hydroxylated m-HfO₂(-111) (2.3 terminal OH/nm², 2.3 bridging OH/nm²), reaction [C6H5N]H* + Ru(EtCp)2 → [C6H5N]Ru(EtCp)* + EtCpH (Ru(EtCp)2 = bis(ethylcyclopentadienyl)ruthenium) at a full inhibitor layer of aniline (bound by aniline + OH* → C6H6N* + H2O; 4.6 per nm²), 1.31 nm² of surface per supercell
functional: HSE06-D3(BJ)//r2SCAN+rVV10
remark: not checked against measurements; from a constrained structure, not a true saddle
transition-state energy (relative to the separated reactants): 10.04 eV
activation barrier (from the adsorbed state): 10.69 eV